Simulation summary

Crystal  Symmetry  System  Functional  Remark  Result  expt.
NaCl-type barium sulfide  -  -  GGA-PBE  -  one-third of the trace of the high-frequency dielectric tensor 4.757  electronic permittivity 4.5 (rock-salt)
rock-salt SiC  Fm-3m  -  DFT-LDA  doubtful: it includes the strain energy of another functional's geometry  relative energy vs. the P3m1 polymorph -142.3 meV atom⁻¹  -
Co3Pd  P-6m2  -  SevenNet-0 (machine-learned potential)  -  polycrystalline shear modulus in the Voigt-Reuss-Hill approximation 58.88 GPa; Young's modulus (Voigt–Reuss–Hill average) 158.8 GPa; C11 261.1 GPa; C12 157.5 GPa; C13 93.42 GPa; C33 364.8 GPa  -
BrINbO  -  2D form, biaxial in-plane strain ε = +1.5%  PBE0@PBE  -  EA 3.80 eV  -
Al2Ga3InP6  P3m1  -  GGA-PBEsol  -  conduction-band effective mass 0.18 m_e  -
Ti3Mo3Co7  R3m  +0.75% biaxial strain in the (11-20) plane  r²SCAN  -  near-Fermi-level density of states (DOS, window half-width ≈ 0.4 eV) 1.297 states/eV per atom; E(ε) − E(0) 1.927 meV atom⁻¹; average in-plane stress (tensile positive) 3.201 GPa  -
NbW2  I4/mmm  -1.6% (001) biaxial strain  GGA-PBE  -  near-Fermi-level density of states (DOS, window half-width ≈ 0.2 eV) 0.419 states/eV per atom; E(ε) − E(0) 13.30 meV atom⁻¹; average in-plane stress (tensile positive) -7.974 GPa  -
GeSb2SeTe3  Imm2  -  r²SCAN  -  volume 31.6 Å³ per atom  -
CsAuTe  Pmma  -1.2% biaxial strain in the (001) plane  GGA-PBEsol  -  lowest q = 0 optical phonon frequency ν_opt (minus sign if imaginary) 37.21 cm-1  -
Hf2N4RuZr  Pmmm  +0.8% (001) biaxial strain  r²SCAN  -  longest Zr–neighbour distance in the first coordination sphere 2.286 angstrom; out-of-plane strain normal to (001) -0.612 %  -
AuIn4Ni7  P2/m  -  r²SCAN  -  volume 14.0 Å³ per atom  -
VSi5C6  P-4m2  at 7.5 GPa  PW91  -  near-Fermi-level density of states (DOS, window half-width ≈ 0.4 eV) 0.191 states/eV per atom  -
ClSi2Y3  P-3m1  -  GGA-PBEsol  -  formation energy from the elements -1.03 eV per atom  -
Al2BiLaO6  R3  -  DFT-LDA  -  computed Eg^dir 3.001 eV  -
Ba2O6PbZr  I4/m  +1.6% (001) biaxial strain  DFT-LDA  doubtful  hole effective mass (harmonic mean over directions) 1.696 m_e  -
aluminum monoselenide  C2/m  -  SevenNet-0+D3(BJ) (machine-learned potential)  -  lowest q = 0 optical phonon frequency ν_opt (minus sign if imaginary) 91.99 cm-1  -